First-principles data

Crystal, Space group, System, Theory, Remark, E_surf [J/m^2]
B6Sb, R-3m, (10-10) surface, r2SCAN, -, 2.15
(10-10)-oriented AlH6P3O12 surface, No. 161, -, r²SCAN+rVV10, perhaps lowered by a distortion, 0.34